DFT results

removal of one chlorine atom from an isolated SnOCl2 molecule to leave SnOCl / PBE0-D3(BJ)//ωB97X-D3(BJ) (remark: not checked against measurements) / D_0: 2.74 eV
gas-phase reaction Nb(NMe2)5 + HF → NbF(NMe2)4 + HNMe2 / ωB97M-V//PBE0-D3(BJ) (remark: not checked against measurements; the reactants first form a complex; the barrier from the reactants' complex may be much higher) / H_TS − ΣH(separated reactants) at 298 K, one step: -43.8 kJ mol⁻¹ / activation Gibbs energy ΔG‡ at 298 K and 1 bar for a single step, with separated reactants as the zero of energy: -3 kJ mol⁻¹ / activation Gibbs energy ΔG‡ at 500 K and 1 bar for a single step, with separated reactants as the zero of energy: 26 kJ mol⁻¹ / activation Gibbs energy ΔG‡ at 700 K and 1 bar for a single step, with separated reactants as the zero of energy: 56 kJ mol⁻¹
the reaction BN(CH3)2* → N(CH3)2* + B* on Mo(321) / RPBE//rev-vdW-DF2 / reaction barrier measured from the adsorbed reactant: 1.08 eV
B_i at the Al3Sc(111)/Ti(0001) CSL interface, one solute atom per 0.87 nm², matched at 1:4 surface cells, rotated by 0°, Ti strained by -1.6% and -1.6% / r2SCAN (remark: this method missed its lab check; an idealized interface, with no sites tried inside the Ti; a lower, rearranged form isn't counted; the conductor would break within itself first) / Rice-Wang embrittlement energy per solute atom, signed negative for embrittlers and positive for cohesion enhancers, solute ending up on the Ti fracture surface: -0.61 eV / change in work of separation per unit area (solute on the Ti fracture surface): -0.11 J m⁻²
the (32-52) twin boundary in hcp Ru / PBEsol (remark: the same calculation in r2SCAN missed its lab check) / E_GB: 2.175 J m⁻²
bare Mo(110) versus hydroxylated monoclinic ZrO2(-111), with 4.5 bridging OH per nm², initial uptake of MoCl5 with no inhibitor, precursor at 10 Pa / transition-state theory on optB88-vdW//r2SCAN+rVV10 (no better than guessing on published processes) (remark: r2SCAN+rVV10 missed its lab check on sticking probabilities; first steps on ideal surfaces, not a film's selectivity; this approach missed its lab check on selectivity; uptake on Mo(110) may be too high; uptake on ZrO2 may be too high) / decadic logarithm of the uptake rate ratio r(Mo(110))/r(ZrO2) at 250 °C: 0.0 / decadic logarithm of the uptake rate ratio r(Mo(110))/r(ZrO2) at 400 °C: 0.0 / decadic logarithm of the uptake rate ratio r(Mo(110))/r(ZrO2) at 550 °C: 0.0
180° DW on (010) in o-HfO2 (Pca21), with the tetragonal pattern reversed and the polar layers in register, which is locally Pbca, at -3% biaxial strain across the polar axis / LDA on r2SCAN+rVV10 geometries (remark: not checked against measurements) / wall energy: -95.3 mJ/m² / coherent wall-motion barrier per step with O passing through the cation plane: 212.8 mJ/m²
BH2N(C(CH3)(NCH3))(CH3)(ad) on the rhodium (111) crystal face / rev-vdW-DF2 / adsorption-induced change in zero-point energy: -0.03 eV / net QTAIM charge on the adsorbate: 0.03 e / ΔΦ_ads at an area of 1.01 nm² per adsorbate: -1.78 eV / upper end of the adsorbate's harmonic vibrational spectrum: 3090 cm^-1